Cu$_3$InP$_2$O$_8$ [C2/m] by HSE06 hybrid DFT -> average nearest-neighbor distance around Cu (CN = 2) 2.069 Å
LaPt2Zn2 [P2/m], Ag substituting for Zn, 1 in 12 by mBEEF -> density of states within about 0.4 eV of the Fermi energy 0.446 states/eV per atom
HHgOF [P2$_1$2$_1$2$_1$], substitutional N impurity at the O site, 1/8 substitution by HSE06+D3(BJ) (remark: doubtful: it includes the strain energy of another functional's geometry) -> ΔE$_{sub}$ 4.0 eV
Zn$_2$GeSiN$_4$ [I$\bar{4}$2m], substitutional C impurity at the N site, 1/16 substitution by HSE06 hybrid DFT (remark: doubtful: the run may have ended in a false, metastable or unconverged electronic or spin state) -> calculated largest energy gap near the Fermi level 2.063 eV, calculated HOMO-LUMO energy gap ΔE$_{HL}$ 0.000 eV, total spin magnetic moment of the cell 0.000 μ_B, maximum spin magnetic moment on a single atom 0.000 μ_B
Ba$_4$PdCuZn$_2$ [P$\bar{6}$m2] by r2SCAN meta-GGA -> a-axis lattice constant 4.544 Å, unit cell dimension c 17.12 Å
SrAgO2 [C2/m], Au substituting for Ag (10-fold site), 1 in 6 by DFT (PBEsol) -> ΔE$_{sub}$ 0.1 eV
YPtSn [P-62m] by PET-OMat-S (machine-learned potential) (remark: without LO-TO splitting) -> highest optical phonon frequency at Γ 182 cm⁻¹
Ti$_2$PtPdGa$_2$ [P$\bar{6}$m2], substitutional Hg impurity at the Ga site (next to 3 Pd, 2 Pt and 6 Ti), 6.25% Hg-doped by HSE06 hybrid DFT -> density of states within about 0.4 eV of the Fermi energy 0.459 states/eV per atom
C14 YbOs$_2$ by DFT (PBEsol) -> density of states within about 0.4 eV of the Fermi energy 2.947 states/eV per atom
RuRh$_8$, (100) surface slab, ≈8-Å-thick layer, film plane {110} in the underlying cubic frame, outermost Rh exchanged for Au by r2SCAN meta-GGA (remark: doubtful) -> density of states within about 0.2 eV of the Fermi energy 1.314 states/eV per atom
Cs4RhO4 [C2/m], (010) surface, 13.2 Å film by DFT (PBEsol) -> maximum spin magnetic moment on a single atom 1.332 μ_B
CsRb$_4$I$_5$ [R$\bar{3}$m] by SG4 (remark: doubtful: it includes the strain energy of another functional's geometry) -> enthalpy of formation -1.6 eV per atom
PaO2 [Fm-3m], Nb substituting for Pa, 1 in 8 by PET-OMat-S (machine-learned potential) -> ΔE$_{sub}$ 4.4 eV
BaO [P42/mnm], La substituting for Ba, 1 in 16 by HSE06 hybrid DFT (remark: doubtful: it includes the strain energy of another functional's geometry) -> ΔE$_{sub}$ -1.2 eV
TiCoAl$_5$ [P4/mmm] by r2SCAN-L -> density of states within about 0.4 eV of the Fermi energy 0.409 states/eV per atom
PdNi$_7$ [P4/mmm], substitutional Cu impurity at the Ni site (site 2 of 4), 14.3% Cu-doped by MS-PBEl -> density of states within about 0.4 eV of the Fermi energy 1.093 states/eV per atom, spin polarization around the Fermi energy -66.61 %, total spin magnetic moment of the cell 4.522 μ_B, maximum spin magnetic moment on a single atom 0.839 μ_B